Calculated properties

| crystal | space group | case | functional | remark | result |
|---|---|---|---|---|---|
| InAlP2 | P-4m2 | Bi substituting for Al | HSE | - | highest thermodynamically stable charge state 2 e; lowest stable charge state q 0.00 e |
| stibnite (Sb2S3) | - | La(Sb), on the 4c site with 6 S neighbours at a mean 2.84 Å | r2SCAN+rVV10 with HSE06 band edges | a lower state may be missing; a further charge may be stable | highest thermodynamically stable charge state 2 e |
| ordered In0.25Al0.75As | P-43m, No. 215 | Re(In), an ordered alloy | HSE | a charge may not be stable | highest thermodynamically stable charge state 2 e |
| fluorite CaF2 | - | K(Ca) | r2SCAN with HSE06 band edges | a further charge may be stable; this method missed its lab check | highest thermodynamically stable charge state 0.00 e; lowest stable charge state q -1 e |
| B-Nb2O5 | C2/c, No. 15 | Ir(Nb) | r2SCAN with HSE06 band edges | a further charge may be stable | highest thermodynamically stable charge state 4 e; lowest stable charge state q -2 e |
| cubic La2O3 | Ia-3, No. 206 | Ar(i) | DD-RSH-CAM | the carriers may be the host's own; a lower state may be missing; a charge may not be stable; the guest may have taken a host atom's site; this method missed its lab check | highest thermodynamically stable charge state 2 e |
| zircon-type ZrSiO4 | - | Pd(Si) | HSE | - | highest thermodynamically stable charge state 1 e; lowest stable charge state q -4 e |
| YAG (Al5Y3O12) | Ia-3d, No. 230 | Re(Al), on the 16a site with 6 O neighbours at a mean 1.92 Å | DD-RSH-CAM | the carriers may be the host's own; a charge may not be stable; a further charge may be stable | highest thermodynamically stable charge state 4 e |
| ordered GeSe0.75S0.25 | P-1, No. 2 | Pt(i), an ordered alloy | DD-RSH-CAM | a lower state may be missing; a further charge may be stable; a charge may not be stable; this method missed its lab check | highest thermodynamically stable charge state 2 e; lowest stable charge state q 0.00 e |
| ScAl7N8 | Cm | Sr on Sc's site, an ordered alloy | r2SCAN with HSE06 band edges | a further charge may be stable; this method missed its lab check | highest thermodynamically stable charge state 1 e; lowest stable charge state q -1 e |
| BiSbTe3 | P2/m, No. 10 | Mg(Sb), an ordered alloy | HSE | this method missed its lab check | highest thermodynamically stable charge state 0.00 e; lowest stable charge state q -1 e |
| 2H-MoSe2 | P63/mmc | Pd on Mo's site | DD-RSH-CAM | - | highest thermodynamically stable charge state 1 e |
| inverse spinel SnZn2O4 | P4122, No. 91 | Ni(Zn), on the 4a site with 6 O neighbours at a mean 2.13 Å | DD-RSH-CAM | a further charge may be stable; this method missed its lab check | highest thermodynamically stable charge state 2 e; lowest stable charge state q 0.00 e |
| Bi3SbTe6 | R-3m, No. 166 | Si(Te), an ordered alloy, on the 6c site with 3 Bi neighbours at a mean 3.07 Å | r2SCAN+rVV10 with HSE06 band edges | a charge may not be stable; this method missed its lab check | highest thermodynamically stable charge state 4 e |
| GaAl3P4 | P-43m | Zn on Al's site, an ordered alloy | r2SCAN with HSE06 band edges | a further charge may be stable; this method missed its lab check | highest thermodynamically stable charge state 0.00 e; lowest stable charge state q -1 e |
| wurtzite BeO | P63mc | Pb on Be's site | HSE | a further charge may be stable | highest thermodynamically stable charge state 2 e; lowest stable charge state q -4 e |
| ordered InAs0.25P0.75 | P-43m, No. 215 | Pd(i), an ordered alloy | r2SCAN+rVV10 with HSE06 band edges | a lower state may be missing | highest thermodynamically stable charge state 1 e; lowest stable charge state q 0.00 e |
| luzonite Ga0.75Al0.25As | - | Ca(Al), an ordered alloy | DD-RSH-CAM | a further charge may be stable; this method missed its lab check | highest thermodynamically stable charge state 0.00 e; lowest stable charge state q -1 e |
| Si2CN4 | Aea2 | Cr on Si's site | DD-RSH-CAM | a charge may not be stable; the carriers may be the host's own; this method missed its lab check | highest thermodynamically stable charge state 2 e; lowest stable charge state q -4 e |
| ordered Mg0.5Zn0.5Se | P-4m2, No. 115 | P(Zn), an ordered alloy | r2SCAN+rVV10 with HSE06 band edges | a charge may not be stable | highest thermodynamically stable charge state 3 e; lowest stable charge state q -2 e |
| ordered In0.25Al0.75P | P-43m, No. 215 | Cl(P), an ordered alloy | HSE | a further charge may be stable | highest thermodynamically stable charge state 2 e; lowest stable charge state q 0.00 e |
| Al2MgO4 spinel | Fd-3m, No. 227 | Bi(Mg) | r2SCAN with HSE06 band edges | the carriers may be the host's own; a charge may not be stable | highest thermodynamically stable charge state 3 e |
| monoclinic As2Se3 | P21/c, No. 14 | Ag(i) | DD-RSH-CAM | a lower state may be missing; this method missed its lab check | highest thermodynamically stable charge state 1 e; lowest stable charge state q -1 e |
| rhombohedral Bi2Te3 | R-3m | interstitial Ni | r2SCAN+rVV10 with HSE06 band edges | a lower state may be missing; a charge may not be stable; this method missed its lab check | highest thermodynamically stable charge state 2 e |